Simulation summary

compound, space group, system, functional, remark, formation energy [eV]
ordered Ge0.4Si0.6, "Imm2, No. 44", "neutral Si vacancy defect (site 3 of 6), 30-atom supercell, Ge-rich conditions", PBEsol, doubtful: it includes the strain energy of another functional's geometry, 3.24
GeSb2Se2Te2, -, "neutral Te vacancy defect (3-fold site) in a sheet, relative to the pure elements, supercell of 28 atoms", PBE, -, 1.22
Co3NiSi8, "I4/mmm, No. 139", "neutral Ni antisite on the Co site (site 1 of 2), relative to the pure elements, supercell of 24 atoms", MACE-MPA-0 (machine-learned potential), -, 0.34
wurtzite magnesium telluride, -, "neutral Te vacancy defect, 36-atom supercell, Te-rich conditions", PBE, -, 3.61
TiGeSi, "Fdd2, No. 43", "neutral Ge vacancy defect, relative to the pure elements, supercell of 36 atoms", PBEsol, -, 2.45
YSi2TaO8, "I-4m2, No. 119", "neutral Si vacancy defect (site 1 of 2), relative to the pure elements, supercell of 36 atoms", MACE-MPA-0+D3(BJ) (machine-learned potential), -, 11.69
ordered Ga0.5Al0.5P, "R3m, No. 160", "neutral interstitial Ga, relative to the pure elements, supercell of 28 atoms", PBEsol, -, 3.19
ordered Ge0.9Si0.1, "Cm, No. 8", "neutral Ge vacancy defect (site 6 of 9), 30-atom supercell, Si-rich conditions", r²SCAN, doubtful, 2.53